compound & space group & system & method & remark & result \\
\hline
intermetallic Au$_{3}$In$_{4}$ & C2/m & neutral vacancy on the indium sublattice (6-fold site), supercell size: 28 atoms & DFT-PBEsol & - & electronic density of states near the Fermi level (within about 0.4 eV) 0.391 states/eV per atom \\
Ca$_{8}$Ir$_{8}$SO$_{27}$ & C2 & - & hybrid DFT (HSE06) & - & electronic density of states near the Fermi level (within about 0.4 eV) 0.399 states/eV per atom \\
ZrAu2Al & Fm-3m & Nb substituting for Zr, 1 in 8 & DFT-PBEsol & - & electronic density of states near the Fermi level (within about 0.4 eV) 0.439 states/eV per atom \\
Hf$_{3}$TiSe$_{5}$Te$_{3}$ & P3m1 & - & TASK & - & electronic density of states near the Fermi level (within about 0.4 eV) 0.225 states/eV per atom \\
intermetallic InAl$_{5}$ & P4/mmm & neutral antisite indium on the aluminum sublattice (site 3 of 3), supercell size: 54 atoms & r2SCAN+D3(BJ)-ATM & doubtful & electronic density of states near the Fermi level (within about 0.4 eV) 0.365 states/eV per atom \\
Au$_{2}$InBSe$_{4}$ & I$\bar{4}$ & - & DFT (r2SCAN) & - & electronic density of states near the Fermi level (within about 0.4 eV) 0.160 states/eV per atom \\
lithium barium iron nitride LiBa$_{2}$Fe$_{2}$N$_{3}$ & C2/c & carbon substituting for nitrogen (6-fold site), 1/12 substitution & DFT (r2SCAN) & - & electronic density of states near the Fermi level (within about 0.4 eV) 0.177 states/eV per atom; net magnetic moment of the simulation cell (spin only) 0.027 μB; maximum atom-resolved spin moment 2.487 μB \\
Sn$_{4}$S$_{4}$Se$_{3}$Te & Pm & - & HSEsol & - & electronic density of states near the Fermi level (within about 0.4 eV) 0.048 states/eV per atom \\
calcium zinc aluminum germanide Ca$_{2}$Zn$_{4}$AlGe$_{3}$ & P$\bar{4}$m2 & silver substituting for zinc (site 3 of 3), 1/16 substitution & DFT (r2SCAN) & - & electronic density of states near the Fermi level (within about 0.4 eV) 0.178 states/eV per atom \\
Ca2MgPd3Sb4 & P-4m2 & Sc substituting for Ca, 1 in 8 & hybrid DFT (HSE06) & - & electronic density of states near the Fermi level (within about 0.4 eV) 0.281 states/eV per atom \\
Y2CuZnAs2O2 & P-4m2 & neutral Cu-on-Y antisite, 32-atom cell & hybrid DFT (HSE06) & - & electronic density of states near the Fermi level (within about 0.4 eV) 0.238 states/eV per atom \\
intermetallic VCo$_{3}$Ni$_{2}$ & C2/m & - & DFT (r2SCAN) & doubtful & electronic density of states near the Fermi level (within about 0.4 eV) 0.851 states/eV per atom; spin polarization near the Fermi level -51.43 %; maximum atom-resolved spin moment 1.754 μB \\
titanium hafnium tantalum selenide TiHf$_{2}$TaSe$_{8}$ & P2/m & vanadium substituting for hafnium (site 1 of 2), 1/4 substitution & r2SCAN+D3(BJ)-ATM & - & electronic density of states near the Fermi level (within about 0.4 eV) 0.412 states/eV per atom; spin polarization near the Fermi level 29.15 %; net magnetic moment of the simulation cell (spin only) 1.762 μB; maximum atom-resolved spin moment 1.640 μB \\
TaCuGaAl & Pmmm & - & DFT (r2SCAN) & - & electronic density of states near the Fermi level (within about 0.4 eV) 0.237 states/eV per atom \\
intermetallic Sr$_{5}$Ag$_{2}$In & Fmmm & sodium substituting for strontium (9-fold site), 1/20 substitution & DFT-PBEsol & - & electronic density of states near the Fermi level (within about 0.4 eV) 0.745 states/eV per atom \\
hafnium zirconium nitride HfZr$_{4}$N$_{5}$ & I4/mmm & titanium substituting for zirconium (site 1 of 2), 12.5% Ti doping & DFT-PBEsol & - & electronic density of states near the Fermi level (within about 0.4 eV) 0.336 states/eV per atom \\
intermetallic TiW$_{7}$ & P$\bar{4}$m2 & niobium substituting for titanium, 1/4 substitution & DFT (r2SCAN) & - & electronic density of states near the Fermi level (within about 0.4 eV) 0.588 states/eV per atom \\
scandium nickel phosphide Sc$_{2}$Ni$_{12}$P$_{7}$ & P$\bar{6}$ & neutral vacancy on the scandium sublattice (18-fold site), supercell size: 42 atoms & HISS & - & electronic density of states near the Fermi level (within about 0.4 eV) 0.360 states/eV per atom \\
intermetallic La$_{6}$SnBi & P4/mmm & indium substituting for tin, 1/4 substitution & DFT-PBEsol & - & electronic density of states near the Fermi level (within about 0.4 eV) 1.202 states/eV per atom \\
Ca3Pt7Al2 & C2/m & neutral Pt vacancy (7-fold site), 36-atom cell & BEEF-vdW & - & electronic density of states near the Fermi level (within about 0.4 eV) 0.427 states/eV per atom \\
tantalum tungsten nitride TaW$_{3}$N$_{4}$ & Pmm2 & neutral vacancy on the tantalum sublattice, supercell size: 32 atoms & HSE03 & - & electronic density of states near the Fermi level (within about 0.4 eV) 0.345 states/eV per atom \\
Nb24Te7Br & Cmmm & far pair & MS-PBEl & - & electronic density of states near the Fermi level (within about 0.4 eV) 0.550 states/eV per atom \\
strontium magnesium copper arsenide Sr$_{2}$MgCu$_{3}$As$_{4}$ & P$\bar{4}$m2 & - & r2SCAN-L & - & electronic density of states near the Fermi level (within about 0.4 eV) 0.168 states/eV per atom \\
TaGe2 & P6222 & - & DFT-PBEsol & - & electronic density of states near the Fermi level (within about 0.4 eV) 0.321 states/eV per atom \\